DFT results

With GGA-PBEsol, we obtain for Sn4Mn (space group Fmmm) a ΔHf of 0.0 eV atom⁻¹.

Calculations on Pt2HfSe5Te (space group P3m1) with MS-B86bl yield a density of states N(E) averaged over approximately EF ± 0.2 eV of 0.123 states/eV per atom.

Calculations on LiNa2AsSe4 (space group I-4) with PET-OMat-S (machine-learned potential) yield an elastic stiffness coefficient c11 of 39.43 GPa, an elastic stiffness coefficient c12 of 14.63 GPa, an elastic stiffness coefficient c13 of 17.88 GPa, an elastic stiffness coefficient c33 of 20.93 GPa and an elastic stiffness coefficient c44 of 10.39 GPa.

With rSCAN, we obtain for InHg2RbTe4 (space group I222) an electron band mass of 0.26 mₑ.

Calculations on GaLuCl6 (space group C2) with r2SCAN+D3(BJ) yield a ΔHf of -1.9 eV atom⁻¹.

With r²SCAN, we obtain for SrCoGaO6 (space group P312) (remark: doubtful: two programs disagree under PBEsol) a total magnetic moment per atom of 0.4 μ_B/atom.

Calculations on Fe2S3 (space group C2/m) with HSE06 (remark: doubtful: the cell isn't fully relaxed) yield a density of states N(E) averaged over approximately EF ± 0.2 eV of 0.168 states/eV per atom, an electron spin polarization in an energy window around EF of 100 % and a maximum local spin moment of 3.508 μ_B.

With r²SCAN, we obtain for Cu3AsS2Se2 (space group Fmm2) (+1.6% biaxial strain in the (100) plane) a calculated Eg of 0.0 eV.

With PBEsol+D4, we obtain for C3H3BrO2 (space group Cmc21) (remark: doubtful) a hole effective mass mh* harmonically averaged over directions of 5.803 mₑ.

Calculations on ZrTaRu2 (space group P4/mmm) with PBEsol+DMFT yield a maximum dynamically screened moment of a d shell in the paramagnetic state of 0.110 μ_B, an instantaneous d-shell moment (maximum over sites) of 1.491 μ_B and a mass enhancement factor of 1.107.

Calculations on Cs2Rb2KCuSb2 (space group R-3m) (+2% biaxial strain in the (10-10) plane, other dimensions held) with r²SCAN yield an E_strained − E_unstrained of 3.472 meV/atom and a mean biaxial stress (tension positive) of 0.686 GPa.

Calculations on Cd4SSeTe2 (space group I-42m) with Stillinger-Weber (force field) yield a bulk modulus B of 48 GPa.

With LDA, we obtain for Ga4Te2SeS (space group Pm) a calculated direct gap Eg,dir of 0.327 eV.

With r²SCAN, we obtain for In3Au2Sb5 (space group C2/m) a density of states N(E) averaged over approximately EF ± 0.2 eV of 0.483 states/eV per atom.

Calculations on Ni2MgB2 (space group I4/mmm) with HSE12s yield a bulk modulus B of 195 GPa.

With PBE0-1/3+SOC, we obtain for SiP4Se7 (space group P-3m1) a calculated direct gap Eg,dir of 0.643 eV.